binary-encounter-Bethe (BEB) theory on G0W0 levels//ωB97X-D3(BJ) gives gaseous Ta(allyl)Cl4 (name: (allyl)tetrachlorotantalum) (remark: not checked against measurements) a total electron ionization cross section at 10 eV of 0.0626 Å², a total electron ionization cross section at 12 eV of 0.690 Å², a total electron ionization cross section at 15 eV of 3.95 Å², a total electron ionization cross section at 20 eV of 10.3 Å², a total electron ionization cross section at 30 eV of 18.8 Å² and a total electron ionization cross section at 50 eV of 25.2 Å².
binary-encounter-Bethe (BEB) theory on Hartree-Fock orbitals with an ωB97M-V threshold predicts that gaseous Cu(NH2)(acac) (name: (acetylacetonato)(amido)copper) (remark: not checked against measurements; its ionization threshold is unsure) has a total electron ionization cross section at 10 eV of 0.262 Å², a total electron ionization cross section at 12 eV of 0.929 Å² and a total electron ionization cross section at 15 eV of 2.17 Å².
binary-encounter-Bethe (BEB) theory on G0W0 levels//ωB97X-D3(BJ) predicts that gaseous SbH2(NEtMe) (name: (ethylmethylamido)dihydridoantimony) (remark: not checked against measurements) has a total electron ionization cross section at 10 eV of 0.372 Å², a total electron ionization cross section at 12 eV of 1.18 Å², a total electron ionization cross section at 15 eV of 3.24 Å², a total electron ionization cross section at 20 eV of 7.22 Å², a total electron ionization cross section at 30 eV of 12.7 Å² and a total electron ionization cross section at 50 eV of 16.6 Å².
binary-encounter-Bethe (BEB) theory on G0W0 levels//ωB97X-D3(BJ) predicts that gaseous AlMe2(iPr) (name: isopropyldimethylaluminium) (remark: not checked against measurements) has a total electron ionization cross section at 10 eV of 0.137 Å², a total electron ionization cross section at 12 eV of 0.760 Å², a total electron ionization cross section at 15 eV of 2.88 Å², a total electron ionization cross section at 20 eV of 7.56 Å², a total electron ionization cross section at 30 eV of 13.9 Å² and a total electron ionization cross section at 50 eV of 18.5 Å².